r2SCAN+U gives K3CaNi2F9 (P-3m1) a formation energy of -3.0 eV per atom.
r2SCAN meta-GGA gives CsRuAgH6 (Cm) a formation energy of -0.1 eV per atom.
r2SCAN meta-GGA predicts that monoclinic LiNiUS3 (P21/m) has a formation energy of -1.4 eV per atom.
r2SCAN+rVV10 predicts that tetragonal CsHF (I4/mmm) has a formation energy of -1.9 eV per atom.
r2SCAN meta-GGA predicts that TaCo2Ni (I-4m2) has a formation energy of -0.2 eV per atom.
r2SCAN meta-GGA gives orthorhombic Sc6RhIr5 (Cmmm) a formation energy of -1.1 eV per atom.
r2SCAN+rVV10 gives orthorhombic Rb2BaSnSb2 (Pmc21) a formation energy of -0.7 eV per atom.
r2SCAN meta-GGA predicts that TiGaAl (I41/amd) has a formation energy of -0.5 eV per atom.
r2SCAN+U gives Tl2CuCdF6 (I4/mmm) a formation energy of -2.1 eV per atom.
r2SCAN meta-GGA gives hexagonal LuCuAl (P-62m) a formation energy of -0.5 eV per atom.
r2SCAN meta-GGA gives tetragonal Y2CoNi3Ge4 (P-4m2) a formation energy of -0.7 eV per atom.
r2SCAN meta-GGA gives cubic MgHfRuRh (F-43m) a formation energy of -0.7 eV per atom.
r2SCAN+rVV10 gives tetragonal K2SiTe5 (I4/mcm) a formation energy of -0.6 eV per atom.
r2SCAN meta-GGA predicts that orthorhombic Y2In3 (Cmce) has a formation energy of -0.5 eV per atom.
r2SCAN meta-GGA gives Lu2Pd2Pb (P4/mbm) a formation energy of -0.9 eV per atom.
r2SCAN meta-GGA predicts that tetragonal Mg4CuAg3 (P4/mmm) has a formation energy of -0.2 eV per atom.
r2SCAN meta-GGA predicts that orthorhombic La2NiCuCd4 (Amm2) has a formation energy of -0.3 eV per atom.
r2SCAN meta-GGA predicts that trigonal PaPdGeH (P3m1) has a formation energy of -0.6 eV per atom.
r2SCAN meta-GGA predicts that monoclinic CsAc(SO4)2 (P21/m) has a formation energy of -2.3 eV per atom.
r2SCAN meta-GGA gives tetragonal CuMnGaS4 (P4122) a formation energy of -0.7 eV per atom.
r2SCAN meta-GGA predicts that PdPt2Ga2 (R-3m) has a formation energy of -0.6 eV per atom.
r2SCAN meta-GGA gives monoclinic Sr3NiSn3 (C2/m) a formation energy of -0.6 eV per atom.
r2SCAN meta-GGA predicts that ZrNb4Mo (C2/m) has a formation energy of 0.0 eV per atom.
r2SCAN+rVV10 gives K3Ag2PdCl9 (P-3m1) a formation energy of -1.4 eV per atom.